DFT results

According to r2SCAN, a Ga atom (bonded to 4 O at 1.81 to 1.90 Å) in amorphous InGaZnO4 (cooled at 270 K/ps) (defect-free, quenched sample 8) (remark: such values missed their lab check; a learned potential made the glass) has a ⁷¹Ga quadrupolar coupling constant C_Q of -12.1 MHz and an asymmetry parameter η of the electric field gradient tensor of 0.81.